When Sc on Al's site next to a vacancy of Al in wurtzite AlN (P63mc) (charge -1, spin 1, about Cs symmetry, nucleus: Al with 4 N at 1.87 to 1.89 Å, 1.89 Å from the atom with the most spin, mean of 2 alike) is calculated with r2SCAN on HSE06 geometries (remark: the isotropic part lacks core polarization), the isotropic ²⁷Al HFCC is -12.5 MHz and the ²⁷Al anisotropic hyperfine constant b (A∥ = a + 2b) is 0.59 MHz.